H-covered AlN(0001)-2×2 with N adatoms, reaction GaCl(g) → GaCl* (adsorption of a growth species), 1.00 nm² cell by RPBE//r2SCAN+rVV10 (remark: not checked against measurements; a bond of the slab itself opens) => energy of the adsorbed system relative to the separated surface and adsorbate -0.45 eV
amorphous Ga2O3, O atom (bonded to 4 Ga; to 3 Ga without the defect; 2.58 Å from the defect) at interstitial H (charge -1; as H on metal; nearest metals Ga at 1.6 Å, Ga at 2.5 Å, Ga at 2.6 Å, Ga at 2.8 Å and Ga at 3.7 Å) by r²SCAN (remark: such values missed their lab check; a learned potential made the glass; usually not the lowest form at this charge; includes a lasting rearrangement of the glass) => NQCC C_Q for ¹⁷O 2.47 MHz, EFG asymmetry parameter η 0.71
cubic OsAl (Pm-3m), stoichiometric crystal by PBEsol + transition-state theory with r2SCAN vibrations (remark: the same calculation in r2SCAN missed its lab check on diffusion in compounds; a lower path may exist) => E_a of the net-transport (non-tracer) diffusivity of Al at 300 °C 5.32 eV, log₁₀(D / cm² s⁻¹) for net Al transport at 100 °C (non-tracer) -70.3, log₁₀(D / cm² s⁻¹) for net Al transport at 300 °C (non-tracer) -45.2, log₁₀(D / cm² s⁻¹) for net Al transport at 400 °C (non-tracer) -38.3
loss of neutral SH on electron ionization of gas-phase Ti(SH) to leave Ti⁺ and 2 free electrons by PBE0-D3(BJ)//ωB97X-D3(BJ) (remark: not checked against measurements) => thermochemical reaction threshold ΔE(0 K) 9.92 eV
cubic NiAl (Pm-3m), B_i center, under 1 bar each of B2H6 and H2, if no compound forms by r2SCAN+rVV10 on rescaled r2SCAN geometries (remark: not checked against measurements) => log10 of the boron solubility (atoms per host atom) at 100 °C -32.8, log10 of the boron solubility (atoms per host atom) at 400 °C -15.8, log10 of the boron solubility (atoms per host atom) at 800 °C -7.9
TiSi2 (Fddd), Ti vacancy at the stacking fault on (001), with a shift of 1/4[110], axes b < a < c by r²SCAN (remark: not checked against measurements) => segregation energy at the site closest to the fault plane (negative = bound) 0.030 eV, ΔE_seg (most favorable site near the fault, negative = segregation favored) -0.056 eV
a free-standing (101) film of 6 cation layers cut from rutile (P42/mnm) SnO2, with 3 HF taken up on each face per 27 Å² cell by r2SCAN on r2SCAN+rVV10 geometries (remark: not checked against measurements; some molecules are loosely bound and turn easily; sensitive to the arrangement of H) => magnitude of the vacuum potential step across the slab 0.00 eV
hydroxylated monoclinic HfO2(001), with 7.6 bridging OH per nm², C atom (in C6H16HfN2; bonded to 2 H, N and C; one of 2 alike) of the adsorbed product of the step O-H* + O-Hf(NEtMe)3* → (O)2Hf(NEtMe)2* + HNEtMe (earlier: Hf(NEtMe)4 binds at O-H and loses NEtMe as HNEtMe), coverage 0.95 per nm² by r2SCAN ΔSCF on r2SCAN+rVV10 geometries (remark: its lab check passed, but had no case like this; the product may have lower forms) => C 1s core-electron binding energy (CEBE) from the adsorbate-free substrate's vacuum level on a scale anchored to one measured line 290.73 eV
gas-phase abstraction Ru(C6H6)(chd) + CH3 → Ru(cyclo[CH2CHCHCHCHCH])(C6H6) + CH4, chd: 1,3-cyclohexadiene by ωB97X-D3(BJ) => Hirshfeld stockholder charge on the first product's ruthenium atom 0.29 e, newly formed C–H bond distance in product 2 1.10 angstrom, MBO of the newly formed C–H bond in product 2 1.00, Hirshfeld charge at the C center of the second product -0.17 e
TiO2:Ge (rutile, 1 Ge_Ti in 8 f.u.), (101) film clamped to the lattice of IrO2, space group P-1, the ideal rutile cell's axes, single domain at 0 K and fixed strain by GGA-PBEsol (remark: the same calculation in r2SCAN+rVV10 missed its lab check; undoped rutile TiO2 comes out much too soft) => lowest eigenvalue of ε(0) 99.5, median eigenvalue of the static permittivity tensor ε_s 153, highest principal value of the static permittivity tensor 184
wurtzite-structure (B4) CoO(0001) with 5.7 bridging OH per nm², standing in for the native oxide of cobalt, reaction [C2H3O2]* + Ru(EtCp)2 → EtCp* + [C2H3O2]Ru(EtCp)* (Ru(EtCp)2 = bis(ethylcyclopentadienyl)ruthenium) at a full inhibitor layer of acetic acid (bound by AcOH + OH* → C2H3O2* + H2O; 5.7 per nm²), 1.40 nm² cell by r2SCAN+rVV10 (remark: not checked against measurements; from a constrained structure, not a true saddle) => ΔE_TS (vs. separated reactants) 3.83 eV, activation barrier from the adsorbed state 4.47 eV
hydrogen interstitial close to the amorphous HfO2/amorphous InGaZn4O7 interface, 0.5 Å into the amorphous InGaZn4O7 from interface 2, bonded to 1 O at charge +1, bonded to 2 Zn at charge -1 by TASK (remark: one site in one model; one charge is only metastable; the glass itself may hold the carrier; its depth differs with its charge; the same calculation in HSE06 missed its lab check) => +1/-1 trap level above the valence band edge of amorphous InGaZn4O7 2.38 eV